Computed values

1. Si$_{3}$N$_{4}$, PKA on the N sublattice, 182-atom β-Si$_{3}$N$_{4}$ supercell at 0 K, primary knock-on atom on a threefold axis with 3 Si nearest neighbours, launched roughly 3° off [11$\bar{2}$0], 22° from head-on with one of them, on a line missing the N atom 4.8 Å ahead by 0.2 Å: r²SCAN molecular dynamics largest single-atom E$_{kin}$ excluding the struck atom, following a recoil of 35.7 eV 13.6 eV